First-principles data

initially bare Mo(110), after adsorbing 14.3 Br per nm² (0.84 nm² cell) was studied in r2SCAN+rVV10 (remark: a rebuilt layer, which a real surface needn't reach; from a provisional projection), where its average Br–Mo ICOHP of added Br bonded to 1 Mo equals -3.78 eV and its average Br–Mo ICOBI of added Br atoms coordinated to 1 Mo equals 0.81.